Simulation summary

ωB97M-V/SMD//B3LYP-D4 with 12 explicit outer waters run on [Sc(SO4)(H2O)5]⁺(aq) + H2O(aq) ⇌ [Sc(SO4)(OH)(H2O)5](aq) + H⁺(aq), ligand, in any protonation state: sulfate (remark: this method missed its lab check; the method's mean absolute error on like measurements is 1.6 log units) finished: −log₁₀ K_a (T = 25 °C) = 6.9, standard reaction Gibbs energy at 25 °C = 39.5 kJ mol⁻¹
r2SCAN-D4/SMD//B3LYP-D4 with no outer waters and a literature proton hydration energy run on the aqueous equilibrium [Ru(SO4)2(H2O)4]⁻ ⇌ [Ru(SO4)2(OH)(H2O)3]²⁻ + H⁺, ligand, in any protonation state: sulfate (remark: the same calculation in ωB97M-V/SMD missed its lab check; the method's mean absolute error on like measurements is 4.0 log units) finished: −log₁₀ K_a (T = 25 °C) = 3.6
LC-ωPBE-D3(BJ)/SMD//B3LYP-D4 with no outer waters and a literature proton hydration energy run on the aqueous equilibrium [Co(HSO4)(H2O)5]²⁺ ⇌ [Co(SO4)(H2O)5]⁺ + H⁺, ligand, in any protonation state: sulfate (remark: the same calculation in ωB97M-V/SMD missed its lab check; the method's mean absolute error on like measurements is 4.1 log units) finished: −log₁₀ K_a (T = 25 °C) = -9.5
PBE0-D3(BJ)/SMD//B3LYP-D4 with no outer waters and a literature proton hydration energy run on the aqueous equilibrium [MoO2(C2H3O2)(C2H4O2)(OH)(H2O)] ⇌ [MoO3(C2H3O2)(C2H4O2)]⁻ + H2O + H⁺, ligand, in any protonation state: acetate (remark: the same calculation in ωB97M-V/SMD missed its lab check; the method's mean absolute error on like measurements is 4.1 log units) finished: −log₁₀ K_a (T = 25 °C) = -1.2
ωB97M-V/SMD//B3LYP-D4 with no outer waters and a literature proton hydration energy run on acid dissociation [RhCl(H2O)5]²⁺ ⇌ [RhCl(OH)(H2O)4]⁺ + H⁺ in water (remark: this method missed its lab check; the method's mean absolute error on like measurements is 4.1 log units) finished: −log₁₀ K_a (T = 25 °C) = -2.4, standard reaction Gibbs energy at 25 °C = -13.8 kJ mol⁻¹
ωB97M-V/SMD//B3LYP-D4 with 12 explicit outer waters plus a DLPNO-CCSD(T) correction found without them run on dissociation step [Co(C2O4)(H2O)4]⁺ = [Co(C2O4)(OH)(H2O)3] + H⁺ (aqueous), ligand, in any protonation state: oxalate (remark: the same calculation in ωB97M-V/SMD missed its lab check; the method's mean absolute error on like measurements is 1.9 log units; a large T1 diagnostic) finished: −log₁₀ K_a (T = 25 °C) = 7.0